Calculated properties

Formula & Case & Method & Remark & Log10 of the net rate per site in s⁻¹, ignoring competing reactions (150 °C) & Log10 of the net rate per site in s⁻¹, ignoring competing reactions (250 °C) & Log10 of the net rate per site in s⁻¹, ignoring competing reactions (350 °C) \\
\hline
clean a-HfO₂ surface & reaction [C6H7N]* + HfCl4 → [C6H7N]·HfCl4* at a full inhibitor layer of aniline (bound by aniline → C6H6N* + H*; 1.7 per nm²), 1.19 nm² cell, gas at 10 Pa & transition-state theory on rev-vdW-DF2//r²SCAN+rVV10 & not checked against measurements; an unconfirmed saddle; one patch of a glass that a learned potential made; the product can fall back, so it assumes a further step that takes 1 s; with estimated vibrations & -5.6 & -4.5 & -3.8 \\